Computed values

B3LYP gives ScAl2N3 (scandium aluminum nitride) in Cmc21 a theoretical lowest direct band-gap energy E_dir of 4.677 eV.
GW (G₀W₀@PBE) gives GeSiO4 in Cmmm a theoretical lowest direct band-gap energy E_dir of 5.051 eV.
HSE06@PBE predicts that SrAl2ZrO6 in Imm2 (+1.6% biaxial strain in the (001) plane, other dimensions held) has a theoretical lowest direct band-gap energy E_dir of 5.489 eV.
HSE06@PBE predicts that In2GeSiO7 in Cm has a theoretical lowest direct band-gap energy E_dir of 4.274 eV.
DFT (LDA) gives Ba2SrZr3O9 in Cmmm a theoretical lowest direct band-gap energy E_dir of 3.299 eV.
DFT-PBE predicts that Mg3PbF8 (magnesium lead fluoride) in Pm-3m has a theoretical lowest direct band-gap energy E_dir of 4.982 eV.
RPBE gives K2PtSeS in Pmmm (-2.4% biaxial strain in the (001) plane, other dimensions held) a theoretical lowest direct band-gap energy E_dir of 1.683 eV.
DFT-HSE06 gives SnSi3 (tin silicide) in P-4m2 (+1% biaxial strain in the (110) plane) a theoretical lowest direct band-gap energy E_dir of 1.054 eV.
WC predicts that Al5PAs4 in I-4 (-4.5% biaxial strain in the (001) plane) has a theoretical lowest direct band-gap energy E_dir of 1.257 eV.
DFT-HSE06 gives Li2TaNbO6 in P4/mmm a theoretical lowest direct band-gap energy E_dir of 3.468 eV.
HSE06@PBE predicts that Sn2GeSiO8 in I-4 has a theoretical lowest direct band-gap energy E_dir of 3.401 eV.
HSE06@PBE predicts that Pb3BrI5 in P3m1 has a theoretical lowest direct band-gap energy E_dir of 2.755 eV.
DFT-PBEsol gives SrCd2As2 (strontium cadmium arsenide) in P-3m1 (-1.2% biaxial strain in the (0001) plane) a theoretical lowest direct band-gap energy E_dir of 0.207 eV.
DFT (LDA) gives a 2D sheet of GeSe (+0.75% uniaxial strain along a shortest lattice vector) a theoretical lowest direct band-gap energy E_dir of 0.864 eV.
HSE06@PBE predicts that a 2D sheet of BiSbS3 (on the lattice of BiSbSe3) has a theoretical lowest direct band-gap energy E_dir of 1.750 eV.
HSE06@PBE predicts that InGa3P4 in Cm (+3.6% biaxial strain in the (100) plane) has a theoretical lowest direct band-gap energy E_dir of 1.312 eV.